{"compound": "H atom on hexafluoroacetylacetonate-precovered Rh(211), 1.7 hfac per nm²", "system": "1.78 nm² cell, hfac: hexafluoroacetylacetonate", "method": "rev-vdW-DF2", "remark": "the layer has a lower arrangement that the search missed; the search may have missed a lower arrangement of the layer", "d(H_ads–Rh_surf), shortest [Å]": 1.76}